Computed values

Hf0.5Zr0.5O2 (polar orthorhombic, No. 29) doped with Sc and Ta on 6.25% and 6.25% of the cation sites respectively, zero stress, one Hf14Zr14Sc2Ta2O64 special quasirandom structure (SQS) | r²SCAN (remark: not checked against measurements) | lattice constant a 5.257 Å | b-axis lattice parameter 5.036 Å | unit-cell dimension along the c axis 5.068 Å
rutile titanium(IV) oxide, Al-on-Ti substitution, charge +1, spin 1, about Cs symmetry, nucleus: O with 2 Ti at 1.90 to 2.01 Å and 1 Al at 1.91 Å, 2.68 Å from the atom with the most spin | PBEsol on HSE06 geometries | ¹⁷O isotropic hyperfine coupling constant -5.07 MHz | ¹⁷O dipolar hyperfine coupling T (A∥ = a_iso + 2T) 2.84 MHz | atomic spin population (Voronoi partitioning) 0.068 electrons
interstitial Cl in amorphous InGaZnO4 of low density (4.75 g/cm³), at a site where it rests at charge -1 as a chloride ion, with Cl bonded to In at 2.47 Å, Zn at 2.80 Å, Fermi level at the conduction band minimum, against ½Cl2 | DD-PBE0 (remark: a learned potential made the glass; not checked against measurements; one site in one model) | E_f (q = -1) -2.59 eV
3C-carborundum, Ni-on-C substitution, q = +2, Ni relaxed off-site to a vacancy–interstitial-like geometry, no electron–phonon scattering, defect density 1e20 cm⁻³ | PBEsol (partly with r2SCAN force constants) + T-matrix and Boltzmann transport (remark: the same calculation in r2SCAN missed its lab check on dopants that give free carriers; the defect's scattering is probably a little low; from a small supercell, whose images affect the defect strongly) | mean phonon-defect scattering rate at 2 THz (force-constant perturbation only) 0.71 ns⁻¹ | mean phonon-defect scattering rate at 3 THz (force-constant perturbation only) 6.1 ns⁻¹ | mean phonon-defect scattering rate at 4 THz (force-constant perturbation only) 67 ns⁻¹ | mean phonon-defect scattering rate at 6 THz (force-constant perturbation only) 110 ns⁻¹ | mean phonon-defect scattering rate at 8 THz (force-constant perturbation only) 140 ns⁻¹ | mean phonon-defect scattering rate at 12 THz (force-constant perturbation only) 130 ns⁻¹
unsupported ultrathin film of alpha-phase Al2O3 (corundum, R-3c) consisting of 9 cation layers parallel to (10-10), hkl relative to a 4.8 Å × 4.8 Å × 13.0 Å cell, unpassivated | one-shot HSE06 on r2SCAN+rVV10 orbitals and geometries (remark: this method missed its lab check; the k-mesh can miss a band edge) | ionisation energy from the bulk band edge (mean of both faces) 8.70 eV
Pd2Si (P-62m), 0.2 at.% excess Pd | RPBE + transition-state theory with r2SCAN vibrations (remark: the same calculation in r2SCAN missed its lab check on diffusion in compounds; a lower path may exist; may not be converged with the cell's size; the crystal distorts easily, so it may depend on the cell) | activation energy for net-transport (non-tracer) diffusion of Si in the basal plane at 300 °C 1.95 eV
gas-phase reaction Si(OH)4 → Si(OH)3 + OH | a collision-limit estimate on ωB97M(2)//PBE0-D3(BJ) (remark: not checked against measurements) | log₁₀ of the upper-bound high-pressure-limit rate coefficient in s⁻¹ at 200 °C -44.5 | log₁₀ of the upper-bound high-pressure-limit rate coefficient in s⁻¹ at 300 °C -33.5 | log₁₀ of the upper-bound high-pressure-limit rate coefficient in s⁻¹ at 400 °C -25.8
scandium trialuminide (Al3Sc) (Pm-3m), free-standing (100) nanofilm (thickness 0.61 nm), 3 atomic layers, Al-terminated on both sides, ordered O adlayer of 6 atoms/nm² on the top surface, T = 300 K, transport along [011] | r²SCAN (remark: not checked against measurements) | ballistic electrical conductance per unit width with a rigid -0.2 eV shift of the Fermi level 4.40 G₀/nm | ballistic electrical conductance per unit width with a rigid -0.1 eV shift of the Fermi level 4.34 G₀/nm | ballistic electrical conductance per unit width with a rigid +0.1 eV shift of the Fermi level 3.32 G₀/nm | ballistic electrical conductance per unit width with a rigid +0.2 eV shift of the Fermi level 3.31 G₀/nm
single Cu adatom on Mo(110) with 0.25 ML Ta substituted into the top layer | PBEsol (remark: the same calculation in r2SCAN+rVV10 missed its lab check on metal adatoms; the added element's arrangement is assumed) | Ead, free-atom reference (negative for exothermic adsorption) -3.828 eV
electron-induced heterolytic cleavage MoCl4Br → MoCl3Br⁺ + Cl⁻ in the gas phase | PBE0-D3(BJ)//ωB97X-D3(BJ) (remark: not checked against measurements) | thermochemical threshold Eth(0 K) 7.03 eV
pair of neutral Na and Pb atoms in vacuum, lowest electronic state found, relative to the separated-atom limit | scalar-relativistic PBE0 (remark: not checked against measurements) | E_int at R = 0.25 Å 8606.0 eV | E_int at R = 0.3 Å 5537.0 eV | E_int at R = 0.35 Å 3744.1 eV | E_int at R = 0.4 Å 2627.6 eV | E_int at R = 0.45 Å 1886.8 eV | E_int at R = 0.5 Å 1376.5 eV
titanium disilicide (TiSi2) (Fddd), Zn-on-Ti substitution, a < b < c | r²SCAN (remark: not checked against measurements) | formation energy above that of the most favorable Zn site, at the Ti-rich extreme where the formation energy of a native defect falls to zero 3.36 eV | formation energy above that of the most favorable Zn site, at the Si-rich extreme where the formation energy of a native defect falls to zero 0.00 eV | ΔEf relative to the most stable Zn site (midpoint chemical potentials) 0.62 eV
amorphous oxide with a metal composition of In:Ga:Zn = 2:1:2, nearest metal to an H on metal at an O vacancy holding one H (charge +1) | LAK on r2SCAN geometries (remark: such values missed their lab check; a learned potential made the glass) | mean absolute ⁷¹Ga NQCC (C_Q) across 6 sites where that atom is Ga 16.0 MHz | ⁷¹Ga nuclear quadrupole coupling constant C_Q (smallest absolute value, 6 sites with Ga in that position) 6.8 MHz | ⁷¹Ga nuclear quadrupole coupling constant C_Q (largest absolute value, 6 sites with Ga in that position) 26.0 MHz | site-to-site variation (1σ) in the magnitude of the ⁷¹Ga nuclear quadrupole coupling constant C_Q among 6 gallium sites 6.6 MHz
Si(100)-(2×1), with one Cl on each dimer atom, surface Cl atom (bonded to Hf of the adsorbate; 2.7 Å above the adsorbate-free surface's top heavy atom) beside reacted HfBr4 (split into Br3ClHf (with Cl from the slab, with no bond to the surface) and Br (on Si)), coverage 0.85 per nm² | PBEsol ΔSCF on r2SCAN+rVV10 geometries (remark: its lab check passed, but had no case like this; other products may be lower) | binding energy Eb of the chlorine 2p3/2 level with respect to the vacuum level of the surface without adsorbates (calibrated to one measured line) 204.76 eV
the aqueous oxidation of the Si-Si bond of Si(SiH3)2(OH)-SiH3 (a cluster model of silicon) by H2O2, 3 further explicit waters, etchant at 1 mol/L, multistep oxidation | PBE0-D3(BJ)/SMD//B3LYP-D4 (remark: this method missed its lab check; the change with temperature is unreliable) | decadic logarithm of the Eyring–Polanyi rate per bond in s⁻¹ at 80 °C with etchant at 1 mol dm⁻³ -2.2
oxidation by H2O2 in water of the Ge–Si bond in SiGe under native oxide (modeled as a Ge(OSiH3)(SiH3)2-SiH3 cluster), reactants plus 3 explicit H2O, etchant conc. 1 M, multistep oxidative route | ωB97M-V/SMD//B3LYP-D4 (remark: this method missed its lab check; no saddle was found, so a constrained structure stands in for it) | relative electronic energy of TS2 (Ge-Si scission, separated reactants as zero) 21.2 kJ mol⁻¹
hydroxylated m-HfO2(-111) slab with 2.3 singly coordinated and 2.3 bridge-bonded OH groups per nm² of surface, C atom (bonded to 2 H and 2 C; one of 2 alike) of intact adsorbed BuOH, areal coverage of 0.76 per square nanometer | r2SCAN+rVV10 | bond distance R(C–H) 1.10 Å | C–C bond length 1.52 Å | height along the surface normal, measured from the adsorbate-free slab's topmost heavy atom 2.3 Å
a stack of amorphous SiO2 between W(110) electrodes with 1.8 more O per nm² | HSE06 (remark: one small model of the interface) | sheet density of Bader electrons gained by the electrode -5.11 per nm²
dissociative electron attachment to gas-phase SiO2 yielding O⁻ and SiO | CCSD(T)//ωB97X-D3(BJ) (remark: not checked against measurements) | thermochemical threshold Eth(0 K) 2.95 eV
elementary step *WF → *W + *F on W(110) | harmonic transition-state theory on optB88-vdW//rev-vdW-DF2 (remark: the same calculation in rev-vdW-DF2 missed its lab check on barriers) | log10 of the forward rate coefficient in s⁻¹ at 200 °C 2.6 | log10 of the forward rate coefficient in s⁻¹ at 300 °C 4.4 | log10 of the forward rate coefficient in s⁻¹ at 400 °C 5.6 | log₁₀(k_−1/s⁻¹), reverse step, per site with θ = 1 for each reacting adsorbate, T = 300 °C 9.9
La-doped tetragonal (P42/nmc) ZrO2 with La on 6.25% of cation sites and compensating vacancies on 1.56% of O sites, εxx = εyy = +2% referred to the polar phase's (111) plane, this phase's own lowest-energy orientation, one SQS realization, Zr30La2O63 | r2SCAN+rVV10 (remark: this method missed its lab check; the tetragonal cell is distorted, and is tetragonal only on average) | mean strain-clamped static permittivity, electronic plus ionic 38.0 | static permittivity normal to the film at fixed strain, with its fourfold axis at about 55° to the film's normal 29.0 | lowest eigenvalue of the clamped static dielectric tensor 21.0 | intermediate principal component of the static permittivity tensor (clamped) 34.4 | largest principal static dielectric constant at fixed strain 58.7
alpha-germanium(II) selenide, B-on-Ge substitution, μi = μi(pure element) for every species | r2SCAN+rVV10 with HSE06 band edges (remark: not checked against measurements) | ΔHf (EF = E_VBM + Eg/2) 1.53 eV | preferred defect charge q with the electron chemical potential at mid-gap 1 e
dissociation of [NbOF2(OH)2(H2O)]⁻ into [NbOF2(OH)3]²⁻ and H⁺ in water | ωB97M-V/SMD//B3LYP-D4 with 12 explicit outer waters (remark: this method missed its lab check; the method's mean absolute error on like measurements is 1.6 log units) | pKa value at 25 °C 7.6 | standard-state reaction Gibbs free energy (25 °C) 43.6 kJ mol⁻¹
amorphous oxide with a metal composition of In:Ga:Zn = 5:1:3, O atom (bonded to 4 In; 3.39 Å from the defect) at interstitial H (charge +1; as a hydroxyl; nearest metals Zn at 2.4 Å, In at 2.7 Å, Ga at 2.8 Å, In at 2.8 Å and Zn at 3.0 Å) | r²SCAN (remark: such values missed their lab check; a learned potential made the glass; the sign means little, as η is near 1) | electric quadrupole coupling constant C_Q of the O-17 nucleus -2.61 MHz | asymmetry parameter of the nuclear quadrupole interaction 0.95
atomic H adsorbed on Ir(111) precovered with 3.9 F per nm², 1.03 nm² cell | optB88-vdW//rev-vdW-DF2 (remark: the same calculation in rev-vdW-DF2 missed its lab check on clean surfaces) | H2(g)-referenced formation energy -0.46 eV | adsorption energy relative to that on the clean surface (positive = destabilized) 0.01 eV
Ca/Zr co-doped zinc-blende GaN (4.17% Ca and 4.17% Zr, as fractions of cation sites), zero stress, one Ga44Ca2Zr2N48 special quasirandom structure (SQS) | LDA (remark: not checked against measurements) | lattice constant a 4.505 Å
the gas-phase dissociative ionization e⁻ + MoClI → MoI + Cl⁺ + 2 e⁻ | ωB97M-V//ωB97X-D3(BJ) (remark: not checked against measurements) | thermochemical threshold Eth(0 K) 16.82 eV
V_O + H near the interface of a-Al2O3 on bixbyite In2O3(001), 2.4 Å away from interface 1, within the bixbyite In2O3 | HSE06 (remark: one site in one model; the passivant doesn't stay bonded at the defect; its depth differs with its charge; not checked against measurements) | ΔEr (exothermic if negative) for passivation with H2 molecules as the atom source or sink, at εF = midgap of In2O3 (bixbyite) -1.48 eV
gas-phase reaction Al(CH3O)Cl2 → Al(CH3O)Cl + Cl | RPBE//PBE0-D3(BJ) (remark: not checked against measurements) | ΔH_rxn at 298 K 447.6 kJ mol⁻¹
rutile GeO2 (P42/mnm), vacancy of Ge next to a vacancy of O, charge -1, spin 1/2, about Cs symmetry, nucleus: O with 2 Ge at 1.78 Å, 2.78 Å from the atom with the most spin, mean of 2 alike | r2SCAN on HSE06 geometries (remark: the sign means little, as η is near 1) | ¹⁷O quadrupolar coupling constant CQ -6.37 MHz
reaction Ni(CO)3(N2)⁺(g) → Ni(CO)3(g) + N2⁺(g) | ωB97M-V//ωB97X-D3(BJ) (remark: not checked against measurements; far from the other functionals; the double hybrid and the other functionals disagree) | energy of dissociation at 0 K 8.75 eV
amorphous SiO2 with 4.1 OH/nm², reaction O-[C5H13O2Si]* + Ru(EtCp)(dmpd) → O-Ru(EtCp)* + [C5H13O2Si]dmpd (Ru(EtCp)(dmpd) = (2,4-dimethylpentadienyl)(ethylcyclopentadienyl)ruthenium) at a full inhibitor layer of trimethoxy(propyl)silane (bound by Si(nPr)(OMe)3 + H* → SiC5H13O2* + CH4O; 2.8 per nm²), lateral cell area 1.45 nm², under 10 Pa of gas | transition-state theory on HSE06-D3(BJ)//r2SCAN+rVV10 (remark: not checked against measurements; a structure isn't fully relaxed; from a constrained structure, not a true saddle; one patch of a glass that a learned potential made; the slab has a lower form; with estimated vibrations) | log10 of the surface reaction rate constant relative to the adsorbed state, k in s⁻¹, T = 250 °C -42.6